DFT results

r2SCAN predicts that IrO3 [Pnna] has a bulk modulus K of 93 GPa.

r2SCAN gives Lu4Ir2N [Fd-3m] a volume of 18 Å^3/atom.

r2SCAN+rVV10 predicts that the (041) surface of LaGaSb2 [C2221] has a surface energy σ of 0.8 J/m2.

PBEsol gives V3O [No. 12] a bulk modulus K of 238 GPa.

r2SCAN gives Mo2Ir2B [P63/mmc] a shear modulus G of 129 GPa and a modulus of elasticity of 340 GPa.

r2SCAN gives a (20-1)-oriented surface of WPt3 [No. 12] a surface energy σ of 2.5 J/m2.

r2SCAN predicts that a (312)-oriented surface of Y5Ni2 [No. 15] (spin-paired calculation) has a WF of 3.1 eV.

r2SCAN predicts that Cs2Au [No. 136] has a volume of 66 Å^3/atom.

r2SCAN+U+rVV10 predicts that LaCuO3 [No. 221] has a bulk modulus K of 198 GPa.

PBE0 predicts that Ba2TaVO6 [No. 139] has a volume of 13 Å^3/atom.

r2SCAN gives LiHg10Zn6RuO18 [No. 1] a total magnetic moment per atom of 0.0 Bohr magnetons per atom.

HSE06 gives RbHfAsSe [No. 129] a theoretical Eg^dir of 0.58 eV and a theoretical E_gap with SO coupling of 0.27 eV.